Calculated properties

[r2SCAN+rVV10] bare TiN(100) surface, reaction [C6H6N]* + ZrCl4 → Cl* + [C6H6N]ZrCl3 at a full inhibitor layer of aniline (bound by aniline → C6H6N* + ½ H2; 4.5 per nm²), 1.78 nm² of surface per supercell (remark: not checked against measurements): ΔE, separated reactants → separated products = 0.75 eV
[ωB97M-V//r2SCAN+rVV10] Si(110), with one H on each top Si atom, reaction Si-H* + HfCp(NMe2)3 → Si-Hf(C5H5)(NMe2)2* + HNMe2 (HfCp(NMe2)3 = (cyclopentadienyl)tris(dimethylamido)hafnium), 1.25 nm² cell (remark: not checked against measurements): ΔE, separated reactants → separated products = 0.04 eV
[HSE06-D3(BJ)//r2SCAN+rVV10] amorphous HfO2 with 6.7 OH per nm², reaction O-H* + MoCp2H2 → O-MoH2(C5H5)* + CpH (MoCp2H2 = bis(cyclopentadienyl)dihydridomolybdenum), 1.19 nm² cell (remark: not checked against measurements; one patch of a glass that a learned potential made): ΔE, separated reactants → adsorbed products = 0.11 eV, ΔE, separated reactants → separated products = 1.35 eV, reaction energy including product desorption, relative to the separated reactants, with the surface annealed = 0.61 eV, byproduct desorption energy, E_des = 1.25 eV
[rev-vdW-DF2//r2SCAN+rVV10] dried amorphous SiO2, with strained, exposed Si and 1.4 free OH per nm², reaction O-H* + Hf(MeCp)2Me(OMe) → O-Hf(MeCp)2Me* + MeOH (Hf(MeCp)2Me(OMe) = methoxo(methyl)bis(methylcyclopentadienyl)hafnium), 1.45 nm² cell (remark: not checked against measurements; one patch of a glass that a learned potential made; the gaseous product is hardly bound there; the slab has a lower form): ΔE, separated reactants → adsorbed products = -0.79 eV
[r2SCAN+rVV10] bare WC(0001) with W termination, reaction Hf(NEtMe)4 → C12H31HfN4* + H* (by C-H scission; Hf(NEtMe)4 = tetrakis(ethylmethylamido)hafnium), 0.88 nm² of surface per supercell (remark: not checked against measurements): energy change from isolated reactants to adsorbed products, surface annealed = -4.57 eV
[rev-vdW-DF2//r2SCAN+rVV10] bare Rh(111), reaction [C6H5N]H* + Ru(EtCp)2 → [C6H5N]Ru(EtCp)* + EtCpH (Ru(EtCp)2 = bis(ethylcyclopentadienyl)ruthenium) at a full inhibitor layer of aniline (bound by aniline → C6H6N* + ½ H2; 3.0 per nm²), less one molecule per cell,, 0.99 nm² cell (remark: not checked against measurements; its electronic state is in doubt; r2SCAN+rVV10's magnetism here may be an artefact): ΔE, separated reactants → adsorbed products = 1.10 eV
[r2SCAN+rVV10] Cu2O(100) with 5.6 bridging OH per nm² (a model of copper's native oxide), carrying the product of Ru(C6H6)(chd) → C12H13Ru* + H* (by C-H scission, and then H2O leaves to the gas, taking the surface's OH with it), reaction Ru(chd)(C6H5)* + H2 → RuH(C6H5)(chd·H)*, 1.43 nm² of surface per supercell (remark: not checked against measurements; the precursor's own reaction is doubtful): energy change from isolated reactants to adsorbed products, surface annealed = -0.38 eV
[rev-vdW-DF2//r2SCAN+rVV10] Ru(0001) (clean surface), reaction [C2H5S2]* + Ru(tmm)(CO)3 → [C2H5S2]Ru(tmm)(CO)2* + CO (Ru(tmm)(CO)3 = tricarbonyl(trimethylenemethane)ruthenium) at a full inhibitor layer of 1,2-ethanedithiol (bound by ethanedithiol → C2H5S2* + ½ H2; 3.2 per nm²), 1.57 nm² of surface per supercell (remark: not checked against measurements; a spectator ligand has slipped on or left its metal): ΔE, separated reactants → adsorbed products = -0.63 eV
[rev-vdW-DF2//r2SCAN+rVV10] a-MoO3 with 4.1 OH/nm² (Mo native oxide model), reaction O-[C4H12NSi]* + Hf(NMe2)4 → O-Hf(NMe2)3* + [C4H12NSi]NMe2 (Hf(NMe2)4 = tetrakis(dimethylamido)hafnium) at a full inhibitor layer of bis(dimethylamino)dimethylsilane (bound by SiMe2(NMe2)2 + H* → SiC4H12N* + C2H7N; 2.0 per nm²), 1.46 nm² of surface per supercell (remark: not checked against measurements; a structure isn't fully relaxed; one patch of a glass that a learned potential made): ΔE, separated reactants → adsorbed products = -1.13 eV
[optB88-vdW//r2SCAN+rVV10] Cu(111) (clean surface), reaction [C4H9S]* + TiI4 → I* + [C4H9S]TiI3 at a full inhibitor layer of butanethiol (bound by BuSH → C4H9S* + ½ H2; 6.1 per nm²), 1.48 nm² of surface per supercell (remark: not checked against measurements; the separated products may be too high): ΔE, separated reactants → separated products = 0.36 eV
[ωB97M-V//r2SCAN+rVV10 with a CCSD(T) cluster correction] Ge(100)-(2×1):H with one H per dimer atom, reaction Ge-H* + AsH3 → Ge-AsH2* + H2, 1.28 nm² of surface per supercell (remark: not checked against measurements): ΔE, separated reactants → adsorbed products = -0.57 eV, ΔE, separated reactants → separated products = -0.50 eV, byproduct desorption energy, E_des = 0.08 eV
[rev-vdW-DF2//r2SCAN+rVV10] amorphous Si2N2O with surface coverages of 1.7 nm⁻² for NH2, 3.4 nm⁻² for OH and 3.4 nm⁻² for NH, reaction O-H* + Hf(MeCp)2Me(OMe) → O-Hf(MeCp)2(OMe)* + CH4 (Hf(MeCp)2Me(OMe) = methoxo(methyl)bis(methylcyclopentadienyl)hafnium), 1.18 nm² of surface per supercell (remark: not checked against measurements; its edge-sharing tetrahedra may be unusually reactive; one patch of a glass that a learned potential made; the slab has a lower form): ΔE, separated reactants → adsorbed products = -2.26 eV, ΔE, separated reactants → separated products = -2.08 eV, reaction energy including product desorption, relative to the separated reactants, with the surface annealed = -2.29 eV, byproduct desorption energy, E_des = 0.18 eV